DFT results

half-Heusler LiInSn in F-43m (DFT-r2SCAN optimised crystal structure) was studied in LAK (remark: its Fermi surface is small, so slight doping could change this greatly), where its mean Fermi velocity equals 4.52 ×10⁵ m/s. Within HSE06, an O atom (bonded to 2 Ge at 1.91 Å and 1 Al at 1.91 Å; 0.5 Å into the amorphous Al2O3 from the interface) in a stack of (001)Ge/Al2O3 structure (remark: one small model of the interface) is found to have an intrinsic-atomic-orbital (IAO) charge of O (ground state) of -0.76 e. A Si substitutional on Hf in HfZrO4 (HZO) in Pc (atomically ordered alloy, global-minimum geometry for each charge state q) was studied in r²SCAN (remark: the supercell may bias an open shell's anisotropy; not checked against measurements), where its slope of the formation energy with tensile biaxial strain in the (001) plane (charge +1, Fermi level at the valence band top) equals -106 meV/% and its slope of the formation energy with tensile strain under uniaxial stress along [100] (charge +1, Fermi level at the valence band top) equals -58 meV/%. Ru(acac)3 adsorbed on β-Si3N4(0001) with 6.0 F and 6.0 NH per nm² (intact molecule, surface coverage 0.67 nm^-2) was studied in r2SCAN+rVV10 (remark: not checked against measurements), where its adsorption energy (negative if bound) equals -0.72 eV. Within HSE06, a Co substitutional on Hf in monoclinic hafnium dioxide in P2_1/c (charge -1, spin 2, about C1 symmetry, nucleus: O with 3 Hf at 2.12 to 2.21 Å and 1 Co at 2.26 Å, 2.26 Å from the atom with the most spin) is found to have a principal ¹⁷O hyperfine value (smallest in size) of -5.50 MHz, a principal ¹⁷O hyperfine value (middle in size) of -5.92 MHz, a principal ¹⁷O hyperfine value (largest in size) of -14.0 MHz and a core-polarization part of the isotropic ¹⁷O hyperfine coupling of 1.86 MHz. An O atom (bonded to C) of intact adsorbed CO on amorphous Al2O3 with 7.2 F per nm² (coverage 0.90 per nm²) was studied in r2SCAN ΔSCF on r2SCAN+rVV10 geometries (remark: its lab check passed, but had no case like this; one small patch, and a learned potential made the glass; the surface is metastable, as it has a lower form), where its initial-state part of the O 1s shift (relative to the substrate's own line) equals 4.06 eV. Within HSE06 on r2SCAN geometries, an O atom (bonded to 3 Ga; 2.83 Å from the defect) (the higher in coupling of 2 such) at an O vacancy holding one H (charge +1; as H on metal; the missing O was bonded to 3 Ga; nearest metals Ga at 1.8 Å, Ga at 2.0 Å, Ga at 2.9 Å, Ga at 3.0 Å and Ga at 3.4 Å) in am-Ga2O3 (remark: such values missed their lab check; a learned potential made the glass) is found to have a quadrupole coupling C_Q of ¹⁷O of 5.37 MHz. Within DD-RSH-CAM, the Cu interstitial in bromellite (beryllia) (remark: this charge state isn't settled) is found to have a distance from the Cu atom to its nearest neighbour, O (charge -3) of 1.79 Å, a distance from the Cu atom to its nearest neighbour, O (charge -4) of 1.91 Å and a distance from the Cu atom to its nearest neighbour, Be (charge -5) of 1.92 Å. An unsupported 1.14-nm-thick nanosheet with (100) faces, made of Rh (metallic rhodium) in Fm-3m (slab of 6 atomic layers, ordered N adlayer (6.9 atoms/nm²) on the top surface, 300 K, transport along [001]) was studied in PBEsol on rescaled r2SCAN geometries (remark: not checked against measurements), where its ballistic conductance per width (Fermi level shifted by -0.2 eV) equals 20.6 G₀/nm, its ballistic conductance per width (Fermi level shifted by -0.1 eV) equals 21.0 G₀/nm, its ballistic conductance per width (Fermi level shifted by +0.1 eV) equals 22.4 G₀/nm and its ballistic conductance per width (Fermi level shifted by +0.2 eV) equals 21.7 G₀/nm. Within r2SCAN-D4//ωB97X-D3(BJ), gaseous TiCl3(NEt2) (name: trichloro(diethylamido)titanium) (remark: not checked against measurements; the ion is at best metastable) is found to have an adiabatic ionization energy of 8.30 eV. Within rev-vdW-DF2, further H atom added to Ru(0001) with an existing H coverage of 7.5 atoms nm⁻² (supercell area of 1.59 nm²) (remark: this method missed its lab check on clean surfaces; the clean surface's cell may differ in width) is found to have a change in adsorption energy from the clean surface (positive if weaker) of 0.06 eV. Al on Si's site next to interstitial Cr in diamond cubic Si in Fd-3m (charge +1, spin 2, about Cs symmetry) was studied in PBEsol on HSE06 geometries, where its net spin on all the Al atoms equals 0.04 electrons, its net spin on all the Cr atoms equals 3.02 electrons and its net spin on all the Si atoms equals 0.95 electrons. MgNi6Ge6 in P6/mmm (DFT-r2SCAN optimised crystal structure) was studied in PBEsol + Boltzmann transport with a constant mean free path (remark: not checked against measurements), where its transverse orbital magnetoresistance Δρ/ρ (averaged over three axes, with field times mean free path at 100 T nm) equals 3.1 %, its transverse orbital magnetoresistance Δρ/ρ (averaged over three axes, with field times mean free path at 1000 T nm) equals 73 %, its longitudinal orbital magnetoresistance Δρ/ρ (averaged over three axes, with field times mean free path at 100 T nm) equals 1.6 % and its longitudinal orbital magnetoresistance Δρ/ρ (averaged over three axes, with field times mean free path at 1000 T nm) equals 26 %. an isolated neutral Kr–Zr atom pair (lowest state found, referenced to the free atoms) was studied in scalar-relativistic PBE0 (remark: not checked against measurements), where its interaction energy (0.3 Å apart) equals 9080.7 eV, its interaction energy (0.35 Å apart) equals 6067.7 eV, its interaction energy (0.4 Å apart) equals 4227.5 eV, its interaction energy (0.45 Å apart) equals 3080.1 eV, its interaction energy (0.5 Å apart) equals 2244.8 eV and its interaction energy (0.6 Å apart) equals 1204.7 eV. N_O in amorphous In-Ga-Zn-O (In:Ga:Zn = 1:1:2) (O site originally coordinated by two Ga at 1.79 and 1.85 Å and one Zn at 1.94 Å) was studied in DD-PBE0 (remark: a learned potential made the glass; not checked against measurements, and a related check on crystals missed; one site in one model), where its reaction energy of filling the O vacancy (negative if favourable) (from ½N2, charge 0 when empty and -1 when filled, Fermi level at the conduction band minimum) equals -0.20 eV and its reaction energy of filling the O vacancy (negative if favourable) (from ½N2, charge +2 when empty and -1 when filled, Fermi level at the conduction band minimum) equals -1.15 eV. Within r²SCAN, a Zn atom (bonded to 5 O; to 4 O without the defect; 1.64 Å from the defect) at an O vacancy (charge +2; the missing O was bonded to 2 Ga and 1 Zn; nearest metals Zn at 1.6 Å, Ga at 2.4 Å, Ga at 2.7 Å, Zn at 3.5 Å and Ga at 3.5 Å) in a-InGaZnO (In:Ga:Zn = 2:3:1) (remark: not checked against measurements; a learned potential made the glass; without the cell's charged background, about 0.2 eV higher per unit of positive charge; with the core hole its sign may differ) is found to have an initial-state Zn 1s binding-energy shift (relative to its element's mean in the defect-free film) of -0.05 eV and an initial-state Zn 1s binding-energy shift (relative to the same atom without the defect) of 0.14 eV. the H-transfer step from adsorbed CH3NC(CH3)O to the Ir(111) surface, CH3NC(CH3)O* → CH3C(O)NCH2* + H* was studied in rev-vdW-DF2 (remark: not checked against measurements), where its reaction energy (each species adsorbed separately) equals -0.08 eV. polar orthorhombic (Pca21) ZrO2 with Pb on 9.38% of the cation sites and compensating vacancies on 4.69% of the O sites (stress-free, one quasi-random Zr29Pb3O61 cell, uniform polarization reversal with oxygen crossing the cation planes, through Pbcm) was studied in LDA (remark: the same calculation in r2SCAN+rVV10 missed its lab check; real films switch at far lower fields), where its intrinsic coercive field from the path's steepest slope (forward) equals 12.6 MV/cm and its intrinsic coercive field from the path's steepest slope (backward) equals 14.0 MV/cm. the reaction Si3H8* → SiH3SiH2SiH2* + H* on Co/Si-terminated CoSi(100) was studied in harmonic transition-state theory on optB88-vdW//rev-vdW-DF2 (remark: the same calculation in rev-vdW-DF2 missed its lab check on barriers; it probably has a faster way to split; no saddle was found on the path), where its log10 of the reaction probability per collision from the gas (300 °C) equals 0.0. A Ga atom (with a share of the trapped electrons; neighbours O at 1.86, 1.89 and 1.90 Å; nearest metal In at 2.64 Å; 4.2 Å from the defect) at interstitial H (charge -1; as a hydroxyl; nearest metals Zn at 2.5 Å, Ga at 2.5 Å, In at 2.6 Å, In at 2.7 Å and Zn at 3.0 Å) in a-InGaZnO4 (low density, 5.24 g/cc) was studied in HSE06 ΔSCF on r2SCAN geometries (remark: not checked against measurements; a learned potential made the glass; metals trap two of the electrons, and in HSE06 such forms are almost never as stable as charge +1; includes a lasting rearrangement of the glass; without the cell's charged background, about 0.2 eV higher per unit of positive charge), where its core-level Ga 2p binding-energy shift (relative to its element's mean in the defect-free film) equals -0.29 eV. Within r²SCAN, Mg(i) diffusion in AlN (aluminum nitride) (path: the lowest for long-range travel within one plane, charge +2) (remark: a rival form or path lies close; not checked against measurements) is found to have a migration barrier at a hydrostatic volume change of -1.5% of 1.884 eV, a migration barrier at a hydrostatic volume change of +1.5% of 1.831 eV, a migration barrier at -2% biaxial strain in the (001) plane of 1.921 eV, a migration barrier at +2% biaxial strain in the (001) plane of 1.760 eV, a migration barrier at -1% strain under uniaxial stress along [100] in the most favourable orientation of 1.835 eV and a migration barrier at +1% strain under uniaxial stress along [100] in the most favourable orientation of 1.806 eV. Within r²SCAN, Mg-doped antipolar orthorhombic Pbca HfO2 with 3.12% Mg on the cation sites and 1.56% charge-compensating O vacancies on the O sites (coherent with the (001) plane of the polar phase at -2% biaxial strain, in its own most stable orientation, one SQS supercell (Hf31MgO63)) (remark: not checked against measurements) is found to have a shortest edge of the pseudocubic cell of 4.927 Å, a middle edge of the pseudocubic cell of 5.134 Å and a longest edge of the pseudocubic cell of 5.234 Å. Within DD-PBE0 on HSE06 geometries, a Ga vacancy paired with a Ge substitutional on Ga in GaN (gallium(III) nitride) (charge 0, spin 1, about C1 symmetry, nucleus: Ga with 4 N at 1.92 to 1.95 Å, 1.92 Å from the atom with the most spin, the higher in isotropic coupling's size of 2 such) (remark: the isotropic part lacks core polarization) is found to have an isotropic ⁶⁹Ga hyperfine coupling a of -49.5 MHz and an axial ⁶⁹Ga hyperfine coupling b (A∥ = a + 2b) of 0.54 MHz. cubic CsHgCl3 (DFT-r2SCAN optimised crystal structure) was studied in PBEsol (remark: without dispersion, so weakly bound layers or chains may lie too far apart; its Fermi surface is small, so slight doping could change this greatly; it has a gap, or nearly one, in some functional, so may be no metal), where its mean Fermi velocity equals 4.59 ×10⁵ m/s.